Hf in place of one Ir atom 4.4 Å below the Ir(111) surface by rev-vdW-DF2 (remark: this method missed its lab check on pure metals) → reaction energy ΔE for host + Hf(s) → Hf-substituted host + Ir(s) -2.48 eV